{"formula": "monoclinic AlCuSSe", "sg": "#12", "xc": "r2SCAN", "average nearest-neighbor distance at the 9-coordinate Al site [Å]": 2.797}